First-principles data

We ran r²SCAN+rVV10 on Ag2GeTeS2 (space group Cmc21) and found that its magnetization M is 0.00 Bohr magnetons per atom.

When a dilute S impurity in hexagonal ZnTi3N2 (space group P63/mmc) is calculated with DFT-PBEsol, the heat of solution of sulfur on the nitrogen sublattice is -0.45 eV, the solution energy of S on the N site at saturation is 2.14 eV and the volume change per S atom substituting for N is 9.0 Å³.